Ni₂AuGa, (100)-oriented slab, thickness ≈ 9 Å, indices referred to the ordered cell, Co substituted for the outermost Ni
functional: r²SCAN
density of states within about 0.2 eV of the Fermi energy: 0.518 states/eV per atom
near-E_F spin polarization: -15.06 %
largest single-site spin moment (m_max): 1.835 μ_B

BaRhPd₂Ga₄ [R3̄m, rhombohedral]
functional: r²SCAN+D3(BJ)+SOC
density of states within about 0.2 eV of the Fermi energy: 0.441 states/eV per atom

Au2AgZn [P4/mmm], (110) surface, 4.2 Å film
functional: r²SCAN+D3(BJ)
density of states within about 0.2 eV of the Fermi energy: 0.242 states/eV per atom

(101) ordered CoIn₀.₂Al₀.₈ surface [P4/mmm, tetragonal], 8.4 Å thin film
functional: r²SCAN
density of states within about 0.2 eV of the Fermi energy: 0.366 states/eV per atom
near-E_F spin polarization: -0.95 %
largest single-site spin moment (m_max): 1.929 μ_B

CaLa2Pd2 [P4/mbm], (101) surface, 12.7 Å film
functional: r²SCAN+SOC
density of states within about 0.2 eV of the Fermi energy: 0.882 states/eV per atom

(110) Sc₈C₂N₃ surface [C2/m, monoclinic], 5.5 Å thin film
functional: HSE
density of states within about 0.2 eV of the Fermi energy: 0.579 states/eV per atom

(112̄0) MgVN₂ surface [R3̄m, rhombohedral], 5.8 Å thin film
functional: r²SCAN+D3(BJ)-ATM
density of states within about 0.2 eV of the Fermi energy: 0.211 states/eV per atom
near-E_F spin polarization: 97.85 %
largest single-site spin moment (m_max): 0.870 μ_B

Ca₂In₂Bi₃, (001)-oriented slab, thickness ≈ 10 Å, indexed as {0001} in the underlying hexagonal cell, Cd substituted for the outermost In
functional: GGA-PBEsol
density of states within about 0.2 eV of the Fermi energy: 0.603 states/eV per atom

Zr₂VTe₆ [C2/m, monoclinic], 2D sheet, 2-layer slab
functional: HSE06+D3(BJ)
density of states within about 0.2 eV of the Fermi energy: 0.181 states/eV per atom
near-E_F spin polarization: 10.85 %
largest single-site spin moment (m_max): 2.038 μ_B

(110) Nb₂CrRuN₂ surface [P4mm, tetragonal], 8.5 Å thin film
functional: WC
density of states within about 0.2 eV of the Fermi energy: 0.754 states/eV per atom

WPt₅Cu₄ [P4/mmm, tetragonal]
functional: GGA-PBEsol
density of states within about 0.2 eV of the Fermi energy: 0.762 states/eV per atom

(100) Ti₂Al₅ surface [C2/m, monoclinic], 11.3 Å thin film
functional: GGA-PBEsol
density of states within about 0.2 eV of the Fermi energy: 0.783 states/eV per atom

Fe2Al [P-3m1], (0001) surface, 10.2 Å film
functional: HSE
density of states within about 0.2 eV of the Fermi energy: 0.298 states/eV per atom
near-E_F spin polarization: -0.08 %
largest single-site spin moment (m_max): 2.938 μ_B

Ni₃GeSi₂, (001)-oriented slab, film thickness ca. 8 Å, Miller indices {101} in the underlying tetragonal lattice, Pt substitution at the outermost Ni positions
functional: GGA-PBEsol
density of states within about 0.2 eV of the Fermi energy: 0.451 states/eV per atom

YNi4As2 [P42/mnm], (001) surface, 9.3 Å film
functional: LDA
density of states within about 0.2 eV of the Fermi energy: 0.860 states/eV per atom

(110) Sc₅MnCu₄ surface [P4/mmm, tetragonal], 4.5 Å thin film
functional: GGA-PBEsol
density of states within about 0.2 eV of the Fermi energy: 1.026 states/eV per atom
near-E_F spin polarization: -4.78 %
largest single-site spin moment (m_max): 2.416 μ_B

ordered Ca₃Ga₀.₅Al₀.₅ [I4/mmm, tetragonal]
functional: HSE
density of states within about 0.2 eV of the Fermi energy: 0.562 states/eV per atom

(101̄0) Hf₃Co₂Au₃ surface [P6̄2m, hexagonal], 18.0 Å thin film
functional: vdW-DF-C09
density of states within about 0.2 eV of the Fermi energy: 0.618 states/eV per atom

SnTe5, (100) film, about 11 Å thick
functional: HSE
remark: doubtful
density of states within about 0.2 eV of the Fermi energy: 0.323 states/eV per atom

(100) Sc₂Pd₂Ga surface [Immm, orthorhombic], 8.5 Å thin film
functional: optB88-vdW
density of states within about 0.2 eV of the Fermi energy: 0.793 states/eV per atom

Hf2CuGe, (010) film, about 8 Å thick (on the ordered crystal's own axes), with Ni for the outermost Cu
functional: GGA-PBEsol
density of states within about 0.2 eV of the Fermi energy: 0.727 states/eV per atom

Ti5VGa6 [Immm], (001) surface, 11.7 Å film
functional: GGA-PBEsol
density of states within about 0.2 eV of the Fermi energy: 0.753 states/eV per atom

(112̄0) SrYAu₂Zn₂ surface [P3̄m1, trigonal], 4.5 Å thin film
functional: vdW-DF2
remark: doubtful
density of states within about 0.2 eV of the Fermi energy: 0.862 states/eV per atom

(112̄0) IrNiSi₄ surface [R3̄m, rhombohedral], 5.9 Å thin film
functional: rev-vdW-DF2
density of states within about 0.2 eV of the Fermi energy: 0.507 states/eV per atom